Calculated properties

Task: estimate the PBEsol on HSE06 geometries result for vanadium (V, which isn't a vacancy) on Si's site in 4H-SiC (space group P63mc) (4H polytype, charge 0, spin 1/2, on the quasi-cubic site of Si, about Cs symmetry, nucleus: Si with 4 C at 1.87 to 1.90 Å, 3.07 Å from the atom with the most spin, mean of 2 alike) (remark: a mean over unlike nuclei or directions; not a gapped ground state in this method).
Answer: net spin on the atom (in its Voronoi cell) 0.007 electrons

Task: estimate the PBEsol on HSE06 geometries result for chromium substituting for zirconium (Cr_Zr) in baddeleyite (zirconium(IV) oxide) (charge -2, spin 2, about C1 symmetry, nucleus: Cr with 4 O at 1.98 to 2.12 Å, part of the defect and with the most spin).
Answer: net spin on the atom (in its Voronoi cell) 3.578 electrons

Q: What does r²SCAN on HSE06 geometries give for the magnesium–vacancy complex (Mg_Hf–V_O) in o-hafnium(IV) oxide (space group Pca2₁, #29) (charge -1, spin 1/2, on the O site with 3 Hf at a mean 2.10 Å, about C1 symmetry, nucleus: Hf with 6 O at 2.02 to 2.20 Å, with the most spin) (remark: the electron may be partly the host's own)?
A: The net spin on the atom (in its Voronoi cell) is 0.255 electrons.

Q: What does DD-PBE0 on HSE06 geometries give for La on Al's site next to a vacancy of O in alpha-Al2O3 (space group R-3c) (charge -1, spin 1/2, about C1 symmetry, nucleus: La with 9 O at 2.21 to 3.03 Å, part of the defect and with the most spin)?
A: The net spin on the atom (in its Voronoi cell) is 0.335 electrons.

Q: What does HSE06 give for P on Ga's site in zinc-blende GaP (space group F-43m) (charge -1, spin 1/2, about C3v symmetry, nucleus: P with 3 Ga at 2.32 Å, 3.2 Å from the atom with the most spin)?
A: The net spin on the atom (in its Voronoi cell) is 0.024 electrons, the net s spin on the atom (in its PAW sphere) is 0.001 electrons, the net p spin on the atom (in its PAW sphere) is 0.006 electrons and the net d spin on the atom (in its PAW sphere) is 0.001 electrons.

Task: estimate the r²SCAN on HSE06 geometries result for the gallium–sulfur complex (Ga_Si–S_Si) in Si (elemental silicon) (charge 0, spin 1/2, about C3v symmetry, nucleus: Si with 4 Si at 2.36 Å, 5.88 Å from the atom with the most spin, mean of 3 alike) (remark: probably depends on the cell's size).
Answer: net spin on the atom (in its Voronoi cell) 0.005 electrons

Q: What does DD-PBE0 on HSE06 geometries give for yttrium substituting for tin (Y_Sn) in tetragonal rutile tin(IV) oxide (charge +1, spin 1, about C2v symmetry, nucleus: Sn with 6 O at 2.04 to 2.09 Å, 3.66 Å from the atom with the most spin, mean of 4 alike)?
A: The net spin on the atom (in its Voronoi cell) is 0.000 electrons.

Q: What does DD-PBE0 on HSE06 geometries give for technetium substituting for titanium (Tc_Ti) in rutile (titanium(IV) oxide) (charge -2, spin 3/2, about Cs symmetry, nucleus: Ti with 6 O at 1.87 to 2.02 Å, 3.56 Å from the atom with the most spin) (remark: this charge is never the stable one)?
A: The net spin on the atom (in its Voronoi cell) is 0.141 electrons.

Q: What does PBEsol on HSE06 geometries give for Al on Zr's site next to F on O's site in HfZrO4 (space group Pc) (polar orthorhombic phase, Hf and Zr in alternate (001) planes, charge -1, spin 1/2, on the O site with 1 Hf and 2 Zr at a mean 2.11 Å, about C1 symmetry, nucleus: Hf with 7 O at 2.05 to 2.28 Å, 3.29 Å from the atom with the most spin)?
A: The net spin on the atom (in its Voronoi cell) is 0.113 electrons.

Task: estimate the r²SCAN on HSE06 geometries result for Ge on La's site next to a vacancy of La in hexagonal La2O3 (space group P-3m1) (charge -1, spin 1/2, about C1 symmetry, nucleus: La with 7 O at 2.35 to 2.69 Å, 2.69 Å from the atom with the most spin) (remark: this charge is never the stable one).
Answer: net spin on the atom (in its Voronoi cell) -0.005 electrons

Task: estimate the PBEsol on HSE06 geometries result for an interstitial iridium atom (Irᵢ) in β-trisilicon tetranitride (space group P6₃/m, #176) (charge +2, spin 1/2, about Ci symmetry, nucleus: Ir with 6 N at 2.26 to 2.54 Å, part of the defect and with the most spin).
Answer: net spin on the atom (in its Voronoi cell) 0.665 electrons

Task: estimate the HSE06 result for cobalt at a substitutional site (Co_Ge) in Ge (germanium) (at the measured lattice, charge -1, spin 1, about C3v symmetry, nucleus: Ge with 1 Co at 2.39 Å and 3 Ge at 2.44 to 2.46 Å, 2.39 Å from the atom with the most spin) (remark: sensitive to the k-mesh).
Answer: net spin on the atom (in its Voronoi cell) -0.136 electrons, net s spin on the atom (in its PAW sphere) -0.009 electrons, net p spin on the atom (in its PAW sphere) -0.101 electrons and net d spin on the atom (in its PAW sphere) 0.003 electrons